compound & system & method & remark & result \\
\hline
W-doped In$_{2}$O$_{3}$ (Ia-3, 9.5×10²⁰ cm⁻³, 3.12% of In sites substituted) & periodic array of neutral dopants, site beside 6 O, at the undoped r2SCAN lattice, site symmetry 2, no spin-orbit coupling & LAK on r2SCAN geometries & the same calculation in HSE06 missed its lab check; another form is close in energy, and other methods may prefer it & calculated change in the band gap on doping (between the host-like band edges) 0.070 eV \\
amorphous In-Zn-O with In:Zn = 1:1 & O atom (bonded to 3 In and 1 Zn; 3.65 Å from the defect) at an O vacancy holding one H (charge -1; as H on metal; the missing O was bonded to 4 In; nearest metals In at 1.9 Å, In at 2.1 Å, In at 2.3 Å, In at 2.6 Å and Zn at 3.1 Å) & DFT (r2SCAN) & not checked against measurements; a learned potential made the glass; it may ionize in a larger cell; metals trap two of the electrons, and in HSE06 such forms are almost never as stable as charge +1; without the cell's charged background, about 0.2 eV higher per unit of positive charge; with the core hole its sign may differ & initial-state O 1s binding-energy shift (relative to its element's mean in the defect-free film) -0.13 eV; initial-state O 1s binding-energy shift (relative to the same atom without the defect) -0.38 eV \\